DFT results

Within rev-vdW-DF2, CH₂C(O)O* + O* → CHC(O)O* + OH* on Rh(100) (remark: this method missed its lab check) is found to have an activation barrier from reactants adsorbed at infinite separation of 1.29 eV.

Within rev-vdW-DF2, the reaction Pt(CH2CHCH2)* + O* → Pt(CH2CCH2)* + OH* on Pt(111) (remark: this method missed its lab check) is found to have an activation barrier from reactants adsorbed at infinite separation of 1.38 eV.

the surface reaction RuCl₂(CO)₃(ads) + AlCl₃(ads) → RuCl(CO)₃(ads) + AlCl₄(ads) on Al/Ru-terminated RuAl(110) was studied in RPBE//rev-vdW-DF2 (remark: a much lower path may exist), where its activation barrier from reactants adsorbed at infinite separation equals 1.68 eV.

the surface reaction MoCl₄(ads) + B(ads) → MoCl₃(ads) + BCl(ads) on Mo(321) bearing 16.2 preadsorbed B per nm² (supercell area of 1.11 nm²) was studied in RPBE//rev-vdW-DF2 (remark: a pose with a barely broken bond is lower; an adsorbed state may be short-lived; it may split as it lands; the search may have missed a lower arrangement of the layer; only an estimate, as no saddle converged), where its activation barrier from reactants adsorbed at infinite separation equals 0.17 eV.